Simulation summary

When In2GaP2Bi (P3m1, No. 156) (-1.5% biaxial strain in the (0001) plane) is calculated with SevenNet-l3i5 (machine-learned potential), the atomic volume is 27.8 Å³ per atom. As measured, unstrained YNbO4 (C2/c) has a band gap of 4.1 eV. When fergusonite YNbO4 (C2/c) (+2.25% uniaxial strain along [001], other dimensions held) is calculated with HSE06@PBE, the calculated Eg is 5.58 eV.